Computed values

Q: What does DFT (LDA) give for the (100) face of Li$_3$PS$_2$Se$_2$ in #113 (d$_{slab}$ = 12.3 Å)?
A: The ionization potential is 5.9 eV.

Q: What does DFT-PBEsol give for a 2D sheet of VSe$_2$ in #164 (1-layer)?
A: The calculated band gap is 0.0 eV.